PBE0-D3(BJ) on r2SCAN+rVV10 geometries gives one He atom in amorphous SiO2 network (at one cell's lowest site, centred 3.05 Å from the nearest atom of the undisturbed glass, closest contact He to O 3.05 Å) (remark: not checked against measurements; a learned potential made the glass) a gas insertion energy E_ins (w.r.t. the free gas, negative for binding) of -0.06 eV.